Simulation summary

[LDA] PtMn4 (space group No. 87) (remark: not the ground state; doubtful: it includes the strain energy of another functional's geometry): energy of formation = -0.04 eV per atom